Pd5Zr3 (110) (P4/mmm), 12.2 Å slab | HSE06 hybrid DFT | vacuum work function: 3.87 eV
GaAu2Mg (10-10) (P63/mmc), 3.8 Å slab | r2SCAN meta-GGA | vacuum work function: 4.26 eV
Al2Ti (010) (Pmmn), 3.7 Å slab | DFT-LDA | vacuum work function: 3.86 eV
VHf2C3 (110) (I4/mmm), 9.0 Å slab | HSE12s | vacuum work function: 3.69 eV